DFT results

DFT-r2SCAN run on BaY4Si5O17 (space group No. 11), hole self-trapping finished: energy gain of the trapped state over the delocalized state = 1.13 eV, trap level above the valence band edge = 2.53 eV, lattice distortion energy = 1.40 eV
DFT-r2SCAN run on AgAl3As2Se2 (space group No. 115), hole self-trapping (remark: no self-trapped carrier was found) finished: energy gain of the trapped state over the delocalized state = 0.00 eV
DFT-r2SCAN run on YAM (yttrium aluminium monoclinic), hole self-trapping finished: energy gain of the trapped state over the delocalized state = 0.98 eV, trap level above the valence band edge = 2.46 eV, lattice distortion energy = 1.48 eV, hopping barrier = 0.56 eV
DFT-r2SCAN run on magnesium aluminium oxide spinel, hole self-trapping finished: energy gain of the trapped state over the delocalized state = 0.67 eV, trap level above the valence band edge = 2.09 eV, lattice distortion energy = 1.42 eV
DFT-r2SCAN run on monoclinic rubidium tantalate (space group No. 12), hole self-trapping finished: energy gain of the trapped state over the delocalized state = 0.85 eV, trap level above the valence band edge = 2.12 eV, lattice distortion energy = 1.27 eV, hopping barrier = 0.43 eV
r²SCAN+rVV10 run on Cs3Al2Sb3 (space group No. 11), small electron polaron (remark: no self-trapped carrier was found) finished: energy gain of the trapped state over the delocalized state = 0.00 eV
r²SCAN+rVV10 run on C18H32CdN6O8 (space group No. 5), small electron polaron finished: energy gain of the trapped state over the delocalized state = 1.21 eV, E_c − E_t = 3.75 eV, lattice distortion energy = 2.54 eV
DFT-r2SCAN run on CaFe2O4-type BaLa2O4, hole self-trapping finished: energy gain of the trapped state over the delocalized state = 0.44 eV, trap level above the valence band edge = 1.20 eV, lattice distortion energy = 0.76 eV, hopping barrier = 0.07 eV
DFT-r2SCAN run on HgRh2Se4 (space group Fd-3m), self-trapped electron (remark: no self-trapped carrier was found) finished: energy gain of the trapped state over the delocalized state = 0.00 eV
DFT-r2SCAN run on fergusonite lanthanum orthoniobate (space group No. 15), hole self-trapping finished: energy gain of the trapped state over the delocalized state = 0.47 eV, trap level above the valence band edge = 1.64 eV, lattice distortion energy = 1.17 eV, hopping barrier = 0.16 eV
r²SCAN+rVV10 run on C2H5NaO6P2Zn (space group P21/c), self-trapped electron finished: energy gain of the trapped state over the delocalized state = 0.53 eV, E_c − E_t = 2.50 eV, lattice distortion energy = 1.97 eV
DFT-r2SCAN run on Sr2MgTeO6 (space group No. 12), hole self-trapping finished: energy gain of the trapped state over the delocalized state = 0.46 eV, trap level above the valence band edge = 1.66 eV, lattice distortion energy = 1.20 eV